Calculated properties

* monoclinic ZrTe₂S₆ (C2/m, No. 12): r²SCAN+D3(BJ) theoretical direct band gap 1.187 eV
* monoclinic In₄TeSe₂S (Cm, No. 8), under biaxial strain of -3% in the (100) plane: HSE06+D3(BJ) theoretical direct band gap 1.690 eV, total energy per atom referenced to zero strain 14.93 meV per atom, mean biaxial stress (tension positive) -2.880 GPa
* monoclinic aluminum scandium nitride (Al₂Sc₃N₅) (C2/m, No. 12): DFT (r2SCAN) theoretical direct band gap 1.830 eV
* tetragonal sodium lithium gold iodide (NaLi₂AuI₄) (I4̄2m, No. 121), at the lattice parameters of NaLi₂AgI₄: DD-RSH-CAM theoretical direct band gap 4.757 eV
* rhombohedral Na₃WO₃F₃ (R3, No. 146): Hartree-Fock theoretical direct band gap 15.12 eV
* monoclinic NbOClBr₂ (C2, No. 5), under uniaxial strain of -2.4% in the [100] direction: HSE06+D3(BJ) theoretical direct band gap 3.197 eV, total energy per atom referenced to zero strain 1.209 meV per atom, applied uniaxial stress (σ > 0 for tension) -0.702 GPa
* monoclinic Al₃Sb₂As (Cm, No. 8): GW (G0W0@r²SCAN) theoretical direct band gap 1.503 eV
* SiSn (P-6m2), +2% biaxial strain in the (0001) plane: DFT (r2SCAN) (remark: doubtful: the gap is so narrow that the bands may be crossed or inverted) theoretical direct band gap 0.129 eV
* rhombohedral Ba₂SrH₃O₃Br₃ (R3, No. 146), +2% strain along the [112̄0] axis, no transverse cell relaxation: DD-r²SCANH theoretical direct band gap 7.077 eV
* rhombohedral gallium scandium oxide (GaScO₃) (R3c, No. 161): evGW0@PBEsol theoretical direct band gap 5.915 eV
* Sr2BiNbO6 (R-3), on the lattice of Ba2BiNbO6: SCAN theoretical direct band gap 2.519 eV
* rhombohedral sodium lithium silver carbide (Na₂LiAg₃C₆) (R32, No. 155), under uniaxial strain of +2.25% in the [112̄0] direction: hybrid DFT (HSE06) theoretical direct band gap 3.456 eV
* CsSnFBr2 (P21/m): hybrid DFT (HSE06) theoretical direct band gap 3.688 eV
* tetragonal Ti₃Pt₃Ge₂Si (I4̄m2, No. 119): rev-vdW-DF2 theoretical direct band gap 1.140 eV
* rhombohedral SnB₂TiO₆ (R3̄, No. 148), under biaxial strain of +0.8% in the (112̄0) plane: hybrid DFT (HSE06) theoretical direct band gap 3.306 eV
* Sr2PbO4-type Cd₂SnO₄: DD-r²SCANH theoretical direct band gap 2.893 eV
* tetragonal rubidium strontium antimonide (RbSrSb) (P4/nmm, No. 129): hybrid DFT (HSE06) theoretical direct band gap 1.848 eV
* orthorhombic In₄AlSb₃As₂ (Imm2, No. 44): hybrid DFT (HSE06) theoretical direct band gap 0.461 eV, hole effective mass (harmonic mean over directions) 0.081 m_e
* monoclinic BaZrAs₂O₈ (C2/m, No. 12): HSE12+SOC theoretical direct band gap 6.374 eV
* rhombohedral HgAl₄As₄Se (R3m, No. 160): r²SCAN0 theoretical direct band gap 2.813 eV
* tetragonal B₂NP (P4̄m2, No. 115), under biaxial strain of +2% in the (001) plane, other dimensions fixed: hybrid DFT (HSE06) theoretical direct band gap 1.508 eV
* tetragonal GaAsS₄ (I4̄, No. 82), at the lattice parameters of AlAsS₄: DFT (r2SCAN) theoretical direct band gap 2.461 eV
* cubic Li₂RuZnC₆N₆ (Fm3̄m, No. 225): revPBE0 theoretical direct band gap 5.009 eV
* 33R-SiC (R3m, No. 160), under biaxial strain of +3% in the (0001) plane, other dimensions fixed: hybrid DFT (HSE06) theoretical direct band gap 4.030 eV [experiment: unstrained SiC (3C, F-43m): smallest direct gap 6.0 eV (298 K)]
* triclinic GaBr₂I (P1̄, No. 2), under an applied pressure of 4 GPa: r²SCAN+D3(BJ) theoretical direct band gap 2.900 eV
* monoclinic magnesium hafnium titanium nitride (Mg₂HfTiN₄) (P2/m, No. 10), under uniaxial strain of +0.5% in the [001] direction: hybrid DFT (HSE06) theoretical direct band gap 1.639 eV, total energy per atom referenced to zero strain 0.325 meV per atom, applied uniaxial stress (σ > 0 for tension) 2.282 GPa
* orthorhombic magnesium molybdenum nitride (Mg₃MoN₄) (Pmn2₁, No. 31): TASK theoretical direct band gap 4.059 eV
* monoclinic Mg₃ZnSi₂O₈ (Cm, No. 8), +3% strain along the [001] axis, no transverse cell relaxation: hybrid DFT (HSE06) theoretical direct band gap 5.433 eV, total energy per atom referenced to zero strain 8.358 meV per atom, applied uniaxial stress (σ > 0 for tension) 9.818 GPa
* monoclinic hafnium platinum sulfide (HfPt₄S₁₀) (C2/m, No. 12): optB86b-vdW theoretical direct band gap 0.958 eV
* SnMgTe2 (P3m1): PBE0-1/3 (remark: doubtful) theoretical direct band gap 0.967 eV
* rock-salt CaO (Fm-3m), -2% biaxial strain in the (111) plane: DD-RSH-CAM theoretical direct band gap 7.342 eV [experiment: unstrained CaO (NaCl structure, Fm-3m): smallest direct gap 6.88 eV (2 K, at X)]
* rhombohedral In₂Al₅As₄P₃ (R3m, No. 160), under biaxial strain of +1% in the (0001) plane: mBEEF theoretical direct band gap 1.694 eV